cubic calcium fluoride, Er substitutional on Ca (ErCa), Δμ_Er = 0 eV, Δμ_Ca = 0 eV, relative to the elemental phases; r²SCAN with HSE06 band edges (remark: the guest's 4f shell is frozen; not checked against measurements); defect formation energy at the valence band maximum (q = +1): -6.41 eV; defect formation energy at the valence band maximum (q = -1): 11.83 eV; energy of defect formation with the Fermi level at the gap centre: -1.69 eV
beta-silicon nitride, Nb substitutional on Si (NbSi), charge 0, spin 1/2, about Cs symmetry, nucleus: Si with 4 N at 1.70 to 1.73 Å, 3.2 Å from the atom with the most spin; r²SCAN on HSE06 geometries; ∫(ρ↑ − ρ↓) dV over the atom's Voronoi cell: 0.007 electrons
copper (Cu) (Fm-3m), Co_Cu-O_i pair, 4.04 Å pair in a 108-site cell, 1 host atom common to both first shells, O–Cu coordination number 6; RPBE on rescaled r²SCAN geometries (remark: not checked against measurements); pair binding energy (positive when binding is favorable): 0.019 eV
vanadium-doped R3m InGaZnO$_{4}$ with a dopant concentration of 1.4×10²¹ cm⁻³ (11.1% of the zinc sites), periodically doped crystal, Ga and Zn segregated by layer, neutral dopants, cell held at the pristine r2SCAN size and shape, no spin-orbit interaction; r2SCAN (remark: not checked against measurements); Ē_d,maj − E$_{V}$ of the lowest V d level in the CB: 2.02 eV; bottom edge of the lowest V d level (majority spin) in the CB relative to the VBM: 2.01 eV; lowest majority-spin V d CB resonance, upper edge above E$_{v}$: 2.04 eV; occupancy of the lowest majority-spin V d level in the conduction band: 100 %; localization on V of the lowest majority-spin V d level in the CB: 83 %
O vacancy holding one H in amorphous In-Si oxide (In:Si = 5:1); DD-PBE0 (remark: a learned potential made the glass; not checked against measurements; leaves out levels buried in the valence band; some of its traps are shallow in r2SCAN, and may ionise in a larger cell); scatter (standard deviation) over sites of the occupied Kohn-Sham defect level, q = -1: 0.33 eV
NH3 adsorbed on Rh(211) precovered with 5.6 Cl per nm², 1.07 nm² cell; RPBE//rev-vdW-DF2 (remark: the same calculation in rev-vdW-DF2 missed its lab check on clean surfaces); ΔE$_{ads}$ (negative for stable adsorption): -0.78 eV; change in adsorption energy relative to the clean surface (positive = weaker binding): -0.07 eV
monoclinic zirconia, F-Y pair (FO–YZr), charge -1, spin 1/2, on the O site with 3 Zr at a mean 2.09 Å, about C1 symmetry, nucleus: Zr with 7 O at 2.08 to 2.26 Å, 3.24 Å from the atom with the most spin; HSE06 (remark: not checked against measurements); quadrupolar coupling constant of ⁹¹Zr: -15.1 MHz; EFG asymmetry parameter η: 0.45
bare AlN(10-10), recoil ejection of Al from the surface, kick 25° from the outward normal at a random open azimuth to the Al atom, which has 3 Al-N bonds to the surface and lies 0.21 Å below the highest atom, 0.93 nm² cell at 0 K; RPBE on r²SCAN geometries (remark: not checked against measurements); energy required to fully detach neutral Al without re-optimisation of any atomic positions: 10.60 eV
O vacancy decorated with 2 H atoms in the interfacial region of orthorhombic HfO$_{2}$(100) on amorphous SiO$_{2}$, 0.3 Å beyond interface 1, inside orthorhombic HfO$_{2}$; HISS (remark: one site in one model; includes a wider rearrangement of the stack; not checked against measurements); E$_{b}$ relative to 2 free H atoms (positive if bound), at fixed charge q = +2: 5.06 eV; E$_{b}$ relative to 2 free H atoms (positive if bound), at fixed charge q = +1: 4.91 eV
argutite (germanium dioxide), Cr substitutional on Ge (CrGe), charge -1, spin 3/2, about D2h symmetry, nucleus: Ge with 6 O at 1.84 to 1.92 Å, 2.86 Å from the atom with the most spin, mean of 2 alike; HSE06 (remark: the isotropic part lacks core polarization); isotropic hyperfine coupling A$_{iso}$ of the ⁷³Ge nucleus: -6.56 MHz; ⁷³Ge axial hyperfine parameter b (defined by A∥ = a + 2b): -0.17 MHz
SiH3 adsorbed on Si-terminated MnP-type RhSi(011) (axes b < a < c) precovered with 4.4 PF3 per nm², 1.58 nm² cell; rev-vdW-DF2 (remark: this method missed its lab check on clean surfaces; an adsorbed state may be short-lived); change in adsorption energy relative to the clean surface (positive = weaker binding): 0.73 eV
polar orthorhombic (Pca21) ZrO2 with Be on 3.12% of the cation sites and compensating vacancies on 1.56% of the O sites, (001) film at +2% biaxial strain, one quasi-random Zr31BeO63 cell; HSE06 on r²SCAN+rVV10 geometries (remark: not checked against measurements); theoretical VBM–CBM gap (counting any defect levels): 5.17 eV
short-circuited WSi$_{2}$(001)/ZrO$_{2}$(001)/WSi$_{2}$(001) capacitor with a ferroelectric Pca2_1 film and Si-terminated electrodes, 8 cation planes thick, tetragonal WSi2 strained to fit the film, abrupt single-domain model, polarization counted from cubic fluorite, polarized from bottom to top, with one O moved from the film's outermost layer into the electrode at the bottom interface, one per 53 Å², neutral cell; r²SCAN+rVV10 (remark: this method missed its lab check); O transfer energy from the film into the electrode: 3.78 eV
reaction Ni(CH3NC(CH3)NCH2)(Me-amd)* → Ni(Me-amd)* + CH3NC(CH3)NCH2* on Ni(111), Me-amd: N,N'-dimethylacetamidinate; harmonic transition-state theory on rev-vdW-DF2 (remark: this method missed its lab check on barriers; the barrier may be too low, as DFT didn't follow the whole path; DFT didn't follow the whole path); log₁₀ of the forward rate constant k$_{f}$ (s⁻¹) at 200 °C: 4.6; log₁₀ of the forward rate constant k$_{f}$ (s⁻¹) at 300 °C: 6.4; log₁₀ of the forward rate constant k$_{f}$ (s⁻¹) at 400 °C: 7.7; log10 of the reverse reaction rate per site in s⁻¹ at unit coverages and 300 °C: 6.2
amorphous SiO$_{2}$ surface carrying 4.1 × 10¹⁴ OH/cm², band of the Si-O stretch of O bonded to C and Si (mixed with the symmetric Si-O stretch of O bonded to two Si; O-C stretch of CH3 bonded to O; 2 modes per cell) at the reacting site after the step O-H* + Si(nPr)(OMe)3 → O-Si(OMe)3* + C3H8, A$_{cell}$ = 1.5 nm²; r²SCAN+rVV10 (remark: such values missed their lab check in r2SCAN+rVV10; one small patch, and a learned potential made the glass; the product may have lower forms); position of the band's lowest-lying mode in the harmonic approximation: 811 cm-1; highest harmonic frequency in the band: 820 cm-1
bare α-Al2O3(0001), intact adsorbed BH3, coverage 0.73 per nm²; r²SCAN on r²SCAN+rVV10 geometries; E$_{vac}$(with adsorbate) − E$_{vac}$(without adsorbate): 0.20 eV
bare Ir(111), ordered monolayer of the phosphonic acid C2H7O3P (R-PO(OH)2 → RPO3H* + ½ H2, R = ethyl), 3.93 molecules per nm², 1 per cell; optB88-vdW on rev-vdW-DF2 geometries (remark: not checked against measurements; noisy by about 0.05 eV); work function Φ of the uncoated substrate: 5.77 eV
second intermediate along the pathway by which HCl breaks the V–O bond of VO(OH)$_{2}$-OVO(OH)$_{2}$ (a cluster representing V$_{2}$O$_{5}$) in water, 3 further explicit waters, etchant at 1 mol/L, its parts already together, a path on which the metal first binds the new group; at this point: with the bond whole and a new group other than water on the metal; B3LYP-D4/C-PCM; V-O bond distance (bond to the leaving group): 1.846 Å; new-bond length d(V–Cl): 2.248 Å; ∠(new ligand–central atom–leaving group): 110 degrees
silicon carbide (SiC) (P6$_{3}$mc), N_Si at the C-core 90° Shockley partial in the basal plane, 4H polytype, Burgers vector 1/3⟨1-100⟩, line along ⟨11-20⟩, glide plane (0001), core structure: glide set, with the single-period reconstruction, one defect per 12.3 Å of line; dielectric-dependent r²SCAN hybrid on r²SCAN geometries (remark: the same calculation in r2SCAN missed its lab check in Si); binding energy to the dislocation in charge state +1 (positive = attractive): 2.35 eV
reactant complex of the gas-phase abstraction MoH2(EtCp)2 + O → MoH(EtCp)2 + OH, S = 1; r²SCAN-D4//ωB97X-D3(BJ) (remark: not checked against measurements); relative enthalpy ΔH at 298 K (isolated reactants taken as zero): -173.8 kJ/mol
P4mm PbTiO$_{3}$(001) slab between two NbO$_{2}$-terminated SrNbO$_{3}$(001) electrodes held at the same potential, 17 cation planes thick, ending in PbO, cubic perovskite SrNbO3 strained to fit the film, started as one domain, polarity named as it started; r²SCAN+rVV10 (remark: not checked against measurements; the film split into two opposed domains, so its polarization and field are only means; the relaxation didn't fully converge); out-of-plane strain at the film centre with respect to bulk constrained to the same in-plane lattice: -4.3 %
amorphous In-Ga-Zn oxide (In:Ga:Zn = 3:2:1), In atom (neighbours O at 2.08, 2.12, 2.12, 2.23 and 2.31 Å; nearest metal Ga at 3.03 Å; 2.24 Å from the defect) at an O vacancy (charge +2; the missing O was bonded to 1 In, 1 Ga and 1 Zn; nearest metals In at 2.2 Å, Ga at 2.5 Å, Zn at 2.7 Å, Zn at 2.7 Å and In at 3.5 Å); HSE06 ΔSCF on r²SCAN geometries (remark: not checked against measurements; a learned potential made the glass; without the cell's charged background, about 0.2 eV higher per unit of positive charge); XPS chemical shift ΔE$_{b}$ of the In 3d level relative to its mean in the defect-free film: 0.76 eV
reaction Al(N(CH3)2)3* + Ni(tmeda)Cl2* → Al(N(CH3)2)3Cl* + Ni(tmeda)Cl* on Al-terminated Ni2Al3(10-11), tmeda: tetramethylethylenediamine; rev-vdW-DF2 (remark: this method puts whole depositions too far uphill); reaction energy for separately adsorbed reactants and products: -0.25 eV
intact Ge–O bond near the interface between GeO$_{2}$ and Ge(001), 1.4 Å into the amorphous GeO2 from interface 1, total charge 0, reaction: Ge-O + H2 → Ge-H + H-O; HSE06 (remark: one path at one site in one model; may include a change elsewhere in the stack; not checked against measurements); ΔE‡ (forward): 1.53 eV; barrier height for the reverse reaction: 1.81 eV; ΔE$_{rxn}$: -0.28 eV